Computed values

r2SCAN+rVV10 gives LaAl₂Ge₂ in P3̄m1 (remark: metallic, and in good metals electrons carry most of the heat) a r²SCAN Wiedemann-Franz electronic thermal conductivity κel at 300 K of 30.00 W/(m K), a Debye velocity vD of 3.07 km s⁻¹, a longitudinal sound velocity along the fastest direction of 5.66 km s⁻¹, a minimum sound velocity over all directions of 2.30 km s⁻¹, a polycrystalline acoustic impedance of 25.4 MRayl and a Cahill's glass limit of the phonon thermal conductivity at 300 K of 0.69 W/(m K). r2SCAN+rVV10 gives ScTaC₂ in R3̄m (remark: metallic, and in good metals electrons carry most of the heat) a r²SCAN Wiedemann-Franz electronic thermal conductivity κel at 300 K of 40.00 W/(m K), a Debye velocity vD of 5.10 km s⁻¹, a longitudinal sound velocity along the fastest direction of 7.71 km s⁻¹, a minimum sound velocity over all directions of 4.46 km s⁻¹, a polycrystalline acoustic impedance of 67.0 MRayl and a Cahill's glass limit of the phonon thermal conductivity at 300 K of 1.40 W/(m K). r2SCAN+rVV10 gives ZrTi₃N₄ in Pm3̄m (remark: metallic, and in good metals electrons carry most of the heat) a r²SCAN Wiedemann-Franz electronic thermal conductivity κel at 300 K of 33.00 W/(m K), a Debye velocity vD of 6.19 km s⁻¹, a longitudinal sound velocity along the fastest direction of 10.08 km s⁻¹, a minimum sound velocity over all directions of 5.18 km s⁻¹, a polycrystalline acoustic impedance of 56.3 MRayl and a Cahill's glass limit of the phonon thermal conductivity at 300 K of 1.62 W/(m K). r2SCAN+rVV10 predicts that Sr₂Pd₂In in C2/c (remark: metallic, and in good metals electrons carry most of the heat) has a r²SCAN Wiedemann-Franz electronic thermal conductivity κel at 300 K of 27.00 W/(m K), a Debye velocity vD of 2.16 km s⁻¹, a longitudinal sound velocity along the fastest direction of 4.15 km s⁻¹, a minimum sound velocity over all directions of 1.73 km s⁻¹, a polycrystalline acoustic impedance of 24.5 MRayl and a Cahill's glass limit of the phonon thermal conductivity at 300 K of 0.47 W/(m K). r2SCAN+rVV10 predicts that Sc₄AsTe₃ in Cmmm (remark: metallic, and in good metals electrons carry most of the heat) has a r²SCAN Wiedemann-Franz electronic thermal conductivity κel at 300 K of 16.00 W/(m K), a Debye velocity vD of 3.04 km s⁻¹, a longitudinal sound velocity along the fastest direction of 5.55 km s⁻¹, a minimum sound velocity over all directions of 2.32 km s⁻¹, a polycrystalline acoustic impedance of 26.8 MRayl and a Cahill's glass limit of the phonon thermal conductivity at 300 K of 0.65 W/(m K). r2SCAN gives LiRu2B2 in P4/mbm (remark: metallic, and in good metals electrons carry most of the heat) an electronic part of the thermal conductivity at 300 K derived from the electrical resistivity via the W–F law of 20.00 W/(m K), a Debye velocity vD of 4.62 km s⁻¹, a longitudinal sound velocity along the fastest direction of 8.57 km s⁻¹, a minimum sound velocity over all directions of 3.29 km s⁻¹, a polycrystalline acoustic impedance of 59.2 MRayl and a Cahill's glass limit of the phonon thermal conductivity at 300 K of 1.48 W/(m K). r2SCAN predicts that Cu₃Ag in P4/nmm (remark: metallic, and in good metals electrons carry most of the heat) has an electronic part of the thermal conductivity at 300 K derived from the electrical resistivity via the W–F law of 290.00 W/(m K), a Debye velocity vD of 2.19 km s⁻¹, a longitudinal sound velocity along the fastest direction of 4.87 km s⁻¹, a minimum sound velocity over all directions of 1.20 km s⁻¹, a polycrystalline acoustic impedance of 42.1 MRayl and a Cahill's glass limit of the phonon thermal conductivity at 300 K of 0.76 W/(m K).